DFT results

With HSE06 (partly with r²SCAN force constants) + T-matrix and Boltzmann transport, we obtain for substitutional iridium on the carbon site (Ir(C)) in 4H-SiC (4H polytype, C k site, charge state -1, Ir relaxed off-site, free-carrier scattering neglected, directionally averaged) (remark: the same calculation in r2SCAN missed its lab check on dopants that give free carriers; the defect's scattering is probably a little low; from a small supercell, whose images affect the defect strongly) a lattice thermal conductivity at 300 K (1e17 defects/cm³) of 462 W/(m K), a lattice thermal conductivity at 300 K (1e18 defects/cm³) of 415 W/(m K), a lattice thermal conductivity at 300 K (1e19 defects/cm³) of 288 W/(m K) and a lattice thermal conductivity at 300 K (1e20 defects/cm³) of 115 W/(m K).
Calculations on substitutional selenium on the oxygen site (Se(O)) in monoclinic HfO2 (threefold-coordinated O site, neutral charge state, Se relaxed off-site, directionally averaged) with PBEsol (partly with r²SCAN force constants) + T-matrix and Boltzmann transport (remark: the same calculation in r2SCAN missed its lab check; the host's anharmonic force constants fit less well than usual) yield a lattice thermal conductivity at 300 K (1e17 defects/cm³) of 13.1 W/(m K), a lattice thermal conductivity at 300 K (1e18 defects/cm³) of 13.1 W/(m K), a lattice thermal conductivity at 300 K (1e19 defects/cm³) of 12.8 W/(m K), a lattice thermal conductivity at 300 K (1e20 defects/cm³) of 10.5 W/(m K) and a lattice thermal conductivity at 300 K (1e21 defects/cm³) of 5.63 W/(m K).